* CuLa$_2$Sn$_6$ in Amm2, No. 38, +3% biaxial strain in the (001) plane: PET-OMAD-S (machine-learned potential) E$_{strain}$ 14.29 meV/atom, average of the two in-plane principal stresses (tension taken as positive) 2.768 GPa
* CdPb$_4$Se$_3$Te$_2$ in R-3m, No. 166: r2SCAN+rVV10 electron effective mass 0.19 m_0
* Ba$_4$LiMg$_3$ in P4/mmm, No. 123: DFT-HSE06 calculated band gap 0.00 eV
* Li$_3$NpO$_4$ in Fmmm, No. 69: SevenNet-l3i5 (machine-learned potential) Voigt–Reuss–Hill shear modulus 46.78 GPa, aggregate Young's modulus Y (VRH) 119.1 GPa, VRH Poisson's ratio 0.273, polycrystalline P-wave velocity 4.880 km s⁻¹, shear sound speed (polycrystalline) 2.728 km s⁻¹, Θ$_D$ (elastic) 411.2 K
* Bi2S2Se in R-3m: PET-OMat-S+D3(BJ) (machine-learned potential) bulk modulus B 38 GPa
* kesterite CdCu$_2$GeSe$_4$: B3PW91 calculated band gap 1.26 eV; vs experimental value: CdCu2GeSe4 (α, stannite type, I-42m): band gap 1.2 eV
* CuMo$_{14}$Nb in Cmmm, No. 65, at 2 GPa: MACE-MPA-0 (machine-learned potential) volume per atom 15.6 Å3/atom
* Mg$_4$O$_5$Sr in C2/m, No. 12, +4.5% biaxial strain in the (001) plane, other dimensions held: DFT-r2SCAN electron effective mass 0.35 m_0